Calculations on the (101) surface of Ba9In4 [I4/m] (10.8 Å film) with LDA yield a workfunction of 0.68 eV. With r2SCAN, we obtain for FeZr3(110) [#123] (4.5 Å thick film) a workfunction of 3.84 eV. With HSE06, we obtain for a (100)-oriented slab of Sn2InNi2 (~9 Å thick ({100} of the parent tetragonal lattice), outermost Sn replaced by Bi) a workfunction of 4.13 eV. Calculations on AlIn5As3Sb3(010) [#38] (8.6 Å thick film) with PBEsol yield a workfunction of 4.37 eV.